Ti<sub>3</sub>Co<sub>5</sub> (P4/mmm) by PET-OMat-S (machine-learned potential) → elastic tensor component C<sub>44</sub> 70.77 GPa, Poisson's ratio (Voigt–Reuss–Hill average) 0.316, longitudinal acoustic velocity (polycrystalline average) 5.830 km s⁻¹, polycrystalline transverse sound velocity 3.027 km s⁻¹, Θ<sub>D</sub> (elastic) 432.9 K
ordered Mg<sub>0.6</sub>Hg<sub>0.2</sub>Zn<sub>0.2</sub>Se (R3m) by PET-MAD-S 1.6 (machine-learned potential) → elastic tensor component C<sub>44</sub> 15.93 GPa, Poisson's ratio (Voigt–Reuss–Hill average) 0.338, longitudinal acoustic velocity (polycrystalline average) 3.959 km s⁻¹, polycrystalline transverse sound velocity 1.957 km s⁻¹, Θ<sub>D</sub> (elastic) 220.0 K
IrNi<sub>11</sub> (P-62m) by SevenNet-l3i5 (machine-learned potential) → elastic tensor component C<sub>44</sub> 67.45 GPa, Poisson's ratio (Voigt–Reuss–Hill average) 0.346, longitudinal acoustic velocity (polycrystalline average) 5.769 km s⁻¹, polycrystalline transverse sound velocity 2.796 km s⁻¹, Θ<sub>D</sub> (elastic) 418.6 K
Nb4Au3 (P6/mmm) by PET-MAD-S 1.6 (machine-learned potential) → elastic tensor component C<sub>44</sub> 69.18 GPa, Poisson's ratio (Voigt–Reuss–Hill average) 0.333, longitudinal acoustic velocity (polycrystalline average) 4.751 km s⁻¹, polycrystalline transverse sound velocity 2.378 km s⁻¹, Θ<sub>D</sub> (elastic) 303.8 K
SrPt2SiGe (I4mm) by MACE-MPA-0 (machine-learned potential) → elastic tensor component C<sub>44</sub> 32.08 GPa, Poisson's ratio (Voigt–Reuss–Hill average) 0.403, longitudinal acoustic velocity (polycrystalline average) 3.116 km s⁻¹, polycrystalline transverse sound velocity 1.259 km s⁻¹, Θ<sub>D</sub> (elastic) 157.6 K
MgPd<sub>6</sub>Al (P4/mmm) by PET-OMAD-S (machine-learned potential) → elastic tensor component C<sub>44</sub> 79.42 GPa, Poisson's ratio (Voigt–Reuss–Hill average) 0.377, longitudinal acoustic velocity (polycrystalline average) 4.604 km s⁻¹, polycrystalline transverse sound velocity 2.045 km s⁻¹, Θ<sub>D</sub> (elastic) 281.3 K
SrPb2As2 (P-3m1) by DFT (PBEsol) → elastic tensor component C<sub>44</sub> 17.73 GPa, Poisson's ratio (Voigt–Reuss–Hill average) 0.406
K<sub>2</sub>SrCdSb<sub>2</sub> (P-4m2) by PET-OMAD-S (machine-learned potential) → elastic tensor component C<sub>44</sub> 8.17 GPa, Poisson's ratio (Voigt–Reuss–Hill average) 0.273, longitudinal acoustic velocity (polycrystalline average) 2.911 km s⁻¹, polycrystalline transverse sound velocity 1.625 km s⁻¹, Θ<sub>D</sub> (elastic) 163.9 K
SrVSb<sub>2</sub> (R-3m) by MACE-MPA-0 (machine-learned potential) (remark: doubtful: it relaxed to a cell whose proportions differ from the given one's by over 8%) → elastic tensor component C<sub>44</sub> 31.96 GPa, Poisson's ratio (Voigt–Reuss–Hill average) 0.342, longitudinal acoustic velocity (polycrystalline average) 3.611 km s⁻¹, polycrystalline transverse sound velocity 1.769 km s⁻¹, Θ<sub>D</sub> (elastic) 195.3 K
ordered Mg<sub>0.5</sub>Cd<sub>0.5</sub>S<sub>0.25</sub>Se<sub>0.75</sub> (P3m1) by MACE-MPA-0 (machine-learned potential) → elastic tensor component C<sub>44</sub> 13.80 GPa, Poisson's ratio (Voigt–Reuss–Hill average) 0.341, longitudinal acoustic velocity (polycrystalline average) 3.977 km s⁻¹, polycrystalline transverse sound velocity 1.952 km s⁻¹, Θ<sub>D</sub> (elastic) 215.6 K
Ba3La3LuO9 (R3) by SevenNet-l3i5 (machine-learned potential) → elastic tensor component C<sub>44</sub> 25.65 GPa, Poisson's ratio (Voigt–Reuss–Hill average) 0.326, longitudinal acoustic velocity (polycrystalline average) 4.697 km s⁻¹, polycrystalline transverse sound velocity 2.387 km s⁻¹, Θ<sub>D</sub> (elastic) 297.1 K
AgCuAl<sub>2</sub>S<sub>4</sub> (I-42m) by PET-MAD-S 1.6 (machine-learned potential) → elastic tensor component C<sub>44</sub> 33.51 GPa, Poisson's ratio (Voigt–Reuss–Hill average) 0.342, longitudinal acoustic velocity (polycrystalline average) 5.465 km s⁻¹, polycrystalline transverse sound velocity 2.679 km s⁻¹, Θ<sub>D</sub> (elastic) 331.5 K
Zr<sub>6</sub>ZnBi<sub>2</sub> (P-62m) by PET-MAD-S 1.6 (machine-learned potential) → elastic tensor component C<sub>44</sub> 55.43 GPa, Poisson's ratio (Voigt–Reuss–Hill average) 0.295, longitudinal acoustic velocity (polycrystalline average) 4.399 km s⁻¹, polycrystalline transverse sound velocity 2.371 km s⁻¹, Θ<sub>D</sub> (elastic) 277.6 K
Ti<sub>3</sub>Pt<sub>4</sub> (I4/mmm) by PET-OMat-S (machine-learned potential) → elastic tensor component C<sub>44</sub> 76.95 GPa, Poisson's ratio (Voigt–Reuss–Hill average) 0.352
Ti4MoRh3 (P4/mmm) by PET-OMat-S (machine-learned potential) → elastic tensor component C<sub>44</sub> 50.91 GPa, Poisson's ratio (Voigt–Reuss–Hill average) 0.413
ScMn<sub>3</sub>Pt<sub>12</sub> (P4/mmm) by MACE-MPA-0 (machine-learned potential) → elastic tensor component C<sub>44</sub> 110.4 GPa, Poisson's ratio (Voigt–Reuss–Hill average) 0.327, longitudinal acoustic velocity (polycrystalline average) 4.453 km s⁻¹, polycrystalline transverse sound velocity 2.260 km s⁻¹, Θ<sub>D</sub> (elastic) 302.8 K